Simulation summary

A Ga atom (bonded to 4 O; 3.82 Å from the defect) at an O vacancy holding one H (charge -1; as H on metal; the missing O was bonded to 1 In, 1 Ga and 2 Zn; nearest metals Zn at 1.7 Å, Ga at 2.0 Å, Zn at 2.3 Å, In at 2.5 Å and Zn at 3.2 Å) in amorphous InGaZnO4 of low density (4.75 g/cm³) was studied in LAK on r²SCAN geometries (remark: such values missed their lab check; a learned potential made the glass; it may ionize in a larger cell; metals trap two of the electrons, and in HSE06 such forms are almost never as stable as charge +1), where its quadrupole coupling C_Q of ⁷¹Ga equals 18.4 MHz.